First-principles data

We ran r2SCAN+rVV10 on the (011) surface of Y$_6$RuI$_{10}$ (space group P$\bar{1}$, #2) (terminated by I over I, I, Y, Y and Y) and found that its surface energy γ is 0.22 J/m2.

When the (001) surface of ZnIn$_2$SnSb$_4$ (space group I$\bar{4}$2m, #121) (terminated by a half layer of Sb over ZnSn and, on the other side, terminated by a half layer of Sb over 2 In) is calculated with r2SCAN+rVV10, the surface energy averaged over both terminations is 0.73 J/m2 and the average of the principal surface stresses (mean of both faces, tension positive) is 0.7 N/m.

When a Mg$_{\mathrm{Al}}$ center in AgAlO$_2$ (space group Pna2$_1$, #33) (in equilibrium with the phases into which the crystal would decompose) is calculated with r2SCAN with HSE06 band edges (remark: further charges may be stable), the E$_{form}$ (E$_F$ at midgap) is 1.48 eV.

We ran r2SCAN meta-GGA on the (101) surface of scheelite-type LiScF$_4$ (terminated by F over F, Li and F, from the bulk band edges) and found that its ionization energy is 9.81 eV.

We ran r2SCAN+rVV10 on the (10$\bar{1}$1) surface of Y$_8$SiTe$_4$Se$_3$ (space group R$\bar{3}$m, #166) (terminated by a half layer of Y over TeSe$_2$ (out of Te$_2$Se$_2$), 2 Y and 2 Y and, on the other side, terminated by Te (out of Te$_2$Se$_2$) over a half layer of Y and 2 Y) and found that its surface energy averaged over both terminations is 1.14 J/m2 and its average of the principal surface stresses (mean of both faces, tension positive) is 0.4 N/m.

We ran r2SCAN meta-GGA on the (011) surface of Ca$_3$Cu$_2$O$_5$ (space group Immm, #71) (terminated by a half layer of O over Cu, O and Ca) and found that its vertical relaxation of surface oxygen (negative towards the centre of the slab) is 0.14 Å.

We ran r2SCAN+rVV10 with HSE06 band edges on a C$_{\mathrm{P}}$ center in Ba$_2$CaAl$_2$P$_4$ (space group C2/m, #12) (site 4i at 0.21 0 0.17, in the growth that favours it most) and found that its E$_{form}$ (E$_F$ at midgap) is 1.92 eV.

When a (102)-oriented Cd₄TeSeS₂ surface (space group I4̄2m) (outermost layer Cd, subsurface Cd₂TeSeS₂) is calculated with r2SCAN+rVV10, the calculated E$_{gap}$ at the surface is 1.09 eV.

When a Cl$_{\mathrm{Se}}$ center in AgAuTeSe$_3$ (space group P2$_1$/m, #11) (site 2e at 0.4 0.25 0.35, in the growth that favours it most) is calculated with r2SCAN+rVV10 with HSE06 band edges (remark: further charges may be stable), the E$_{form}$ (E$_F$ at midgap) is 1.17 eV.

When the (001) surface of YRhPtSi$_2$ (space group P4/nmm, #129) (terminated by Y over Si) is calculated with r2SCAN meta-GGA, the WF is 2.77 eV.

When the Ir–Sn antisite pair in alpha-IrSn$_4$ (charge: 0) is calculated with r2SCAN meta-GGA, the antisite pair formation energy (nearby sites) is 2.89 eV.

When the (10-11) surface of Rb3W2Cl9 (space group P63/mmc) (ending in Cl over Rb) is calculated with r2SCAN+U+rVV10, the surface energy γ is 0.25 J/m2.